Simulation summary

- Pt₃PdGeSi₃ (space group Pm): GGA-PBEsol volume 15.1 Å³ per atom
- Ga3PAs2 (space group Cm), -2% uniaxial strain along [010]: HSE06@PBE computed band gap 1.31 eV